{"formula": "bare cubic TaN(100), distorted", "case": "surface Ta atom (bonded to H and 5 N; 0.7 Å below the adsorbate-free surface's top heavy atom; one of 2 alike) beside intact adsorbed B2H6, coverage 0.65 per nm²", "xc": "RPBE ΔSCF on r2SCAN+rVV10 geometries", "remark": "its lab check passed, but had no case like this; the thin slab distorts; the surface is metastable, as it has a lower form; the slab is probably too thin, so it may be 0.4 eV off; at best metastable, as a reacted form is lower", "core-level Ta 4f7/2 binding-energy shift (relative to the substrate's own line) [eV]": -0.20}